Computed values

formula	space group	theory	K_0 [GPa]
TiZrGe	Ima2	PBEsol	132
CaY2S3O	Cm	PBEsol	63
SrAgAsO4	Cmcm	PBEsol	86
LaZnGa3	I-4m2	MACE-MPA-0 (machine-learned potential)	68
SrCaAlNbO6	F-43m	AM05	179
InAsO4 (indium arsenate)	I4_1/a	PBEsol	158
InGa6N4Sb3	Cm	MACE-MPA-0 (machine-learned potential)	52
Hg2CdSeTe2	Cm	Stillinger-Weber (force field)	45
RbZnP	P4/nmm	PBEsol	25
SrPb3S4	Pm-3m	PET-OMAD-S (machine-learned potential)	54
MnCoSi4	P4/mmm	MACE-MPA-0 (machine-learned potential)	169
ScZn3GaS6	R3m	MACE-MPA-0 (machine-learned potential)	62